Simulation summary

PET-OMAD-S (machine-learned potential) predicts that IrRuBaAs2 (I-4m2) has a lowest optical phonon frequency at Γ (imaginary shown as negative) of 75.52 cm-1. SevenNet-0 (machine-learned potential) gives chalcopyrite-type ZnGeP2 ((110) plane strained biaxially by +1%, remaining dimensions unchanged) a lowest optical phonon frequency at Γ (imaginary shown as negative) of 89.40 cm-1. PET-OMat-S (machine-learned potential) gives CaBa4Te5 (I4/mmm) ((110) plane strained biaxially by +2.4%, remaining dimensions unchanged) a lowest optical phonon frequency at Γ (imaginary shown as negative) of -32.48 cm-1. r²SCAN gives Sn3CdZnO8 (Cm) (under uniaxial strain of +0.5% in the [010] direction) a lowest optical phonon frequency at Γ (imaginary shown as negative) of 100.1 cm-1, an average ε_∞ of 3.959 and a n_avg (long-wavelength limit, mean over directions) of 1.990. MACE-MPA-0 (machine-learned potential) gives Ti2PbO5 (C2) (cell parameters taken from BaTi2O5) a lowest optical phonon frequency at Γ (imaginary shown as negative) of -34.33 cm-1. GGA-PBEsol gives Cd2Hg2MgS5 (Imm2) a lowest optical phonon frequency at Γ (imaginary shown as negative) of 24.22 cm-1. GGA-PBEsol predicts that In2Sc3La2N7 (R3m) has a lowest optical phonon frequency at Γ (imaginary shown as negative) of 43.64 cm-1. GGA-PBEsol gives Al2ZnAgLa (Imm2) a lowest optical phonon frequency at Γ (imaginary shown as negative) of 71.06 cm-1, an e-ph coupling constant of 0.372 and an electronic mean free path at T = 300 K of 8.121 nm. GGA-PBEsol predicts that La2Mg (Cmcm) ((001)-plane biaxial strain: -0.5%) has a lowest optical phonon frequency at Γ (imaginary shown as negative) of 18.50 cm-1. HISS predicts that In2Sc4AsTe (Cmmm) has a lowest optical phonon frequency at Γ (imaginary shown as negative) of 65.74 cm-1. PET-OMat-S (machine-learned potential) predicts that PtTa (P4/nmm) ((100)-plane biaxial strain: -3%) has a lowest optical phonon frequency at Γ (imaginary shown as negative) of 105.3 cm-1. HSE predicts that Au3Na2KP2 (R-3m) (+4.5% shear deformation between [1-100] and [0001]) has a lowest optical phonon frequency at Γ (imaginary shown as negative) of 32.03 cm-1. MACE-MPA-0 (machine-learned potential) gives CrFe2Ni (P4/mmm) (at 2.5 GPa) a lowest optical phonon frequency at Γ (imaginary shown as negative) of 120.6 cm-1. GGA-PBEsol predicts that SnPdCa2 (P4/mmm) has a lowest optical phonon frequency at Γ (imaginary shown as negative) of 74.68 cm-1. HSE06+D3 predicts that H3SBr (R3m) (under uniaxial strain of -1.5% in the [1-100] direction) has a lowest optical phonon frequency at Γ (imaginary shown as negative) of 110.9 cm-1. rVV10 gives ZrTeS4 (C2/m) a lowest optical phonon frequency at Γ (imaginary shown as negative) of 29.89 cm-1. rVV10 predicts that YHBr2 (P63/mmc) (-2.4% biaxial strain in the (0001) plane) has a lowest optical phonon frequency at Γ (imaginary shown as negative) of 19.42 cm-1. r²SCAN gives BiO2 (C2/c) (under uniaxial strain of -0.8% in the [100] direction) a lowest optical phonon frequency at Γ (imaginary shown as negative) of 56.57 cm-1. GGA-PBEsol predicts that AgCu2PS4 (Pmn21) (+2.4% uniaxial strain along [010]) has a lowest optical phonon frequency at Γ (imaginary shown as negative) of 43.81 cm-1. GGA-PBEsol gives GaAgZr4 (I422) a lowest optical phonon frequency at Γ (imaginary shown as negative) of 96.41 cm-1, a basal-plane resistivity due to electron-phonon scattering at 300 K of 145.6 μΩ·cm, a phonon-induced electrical resistivity in the c direction at 300 K of 58.38 μΩ·cm, an e-ph coupling constant of 0.568 and an electronic mean free path at T = 300 K of 2.430 nm. r²SCAN gives Ga3In5P8 (R3m) a lowest optical phonon frequency at Γ (imaginary shown as negative) of 30.86 cm-1, a lattice thermal conductivity (κ_xx + κ_yy + κ_zz)/3 at 300 K of 28.83 W/m·K, a phonon thermal conductivity perpendicular to the c-axis at 300 K of 31.54 W/m·K, a lattice contribution to the c-axis thermal conductivity at 300 K of 23.41 W/m·K and an isotropic average of the lattice thermal conductivity tensor at 300 K in the absence of isotopic disorder of 29.25 W/m·K. PET-OMat-S (machine-learned potential) predicts that In4AuCu (P4/mmm) has a lowest optical phonon frequency at Γ (imaginary shown as negative) of 60.93 cm-1. r²SCAN gives lonsdaleite Si (under uniaxial strain of -0.5% in the [0001] direction) a lowest optical phonon frequency at Γ (imaginary shown as negative) of 107.7 cm-1, a lattice thermal conductivity (κ_xx + κ_yy + κ_zz)/3 at 300 K of 128.7 W/m·K, a phonon thermal conductivity perpendicular to the c-axis at 300 K of 133.1 W/m·K, a lattice contribution to the c-axis thermal conductivity at 300 K of 119.8 W/m·K and an isotropic average of the lattice thermal conductivity tensor at 300 K in the absence of isotopic disorder of 136.4 W/m·K. Experiment gives unstrained Si (Fd-3m) a thermal conductivity of 156 W/(m K) (300 K, bulk). Experiment gives unstrained Si (diamond cubic, Fd-3m) a thermal conductivity of 150 W/(m K) (300 K). r²SCAN gives Lu2C3N6 (R-3c) (+1.6% uniaxial strain along [1-100], other dimensions held) a lowest optical phonon frequency at Γ (imaginary shown as negative) of 54.52 cm-1, an average ε_∞ of 3.598 and a n_avg (long-wavelength limit, mean over directions) of 1.897.